## Ge2Ni3PdSi2 in Pm, (010) plane strained biaxially by +1.5%
AM05 results
density of states N(E) averaged over approximately E_F ± 0.2 eV: 0.322 states/eV per atom